{"compound": "cubic Ta(110) on hexagonal CuI(10-10)", "method": "r²SCAN+rVV10", "shortest interatomic distance across the interface [Å]": 2.60, "dipole-induced potential shift at the interface [eV]": 0.0321}
{"compound": "cubic Nb3Pt(110) on tetragonal HfO2(100), lattice match 3", "method": "r²SCAN+rVV10", "shortest interatomic distance across the interface [Å]": 2.19, "dipole-induced potential shift at the interface [eV]": 1.69}
{"compound": "cubic Ta(110) on cubic ZnTe(110)", "method": "r²SCAN+rVV10", "shortest interatomic distance across the interface [Å]": 2.65, "dipole-induced potential shift at the interface [eV]": 0.905}
{"compound": "Pnma CoB(110) on Pnma YScO3(001)", "method": "r²SCAN+rVV10", "shortest interatomic distance across the interface [Å]": 1.42, "dipole-induced potential shift at the interface [eV]": 1.90}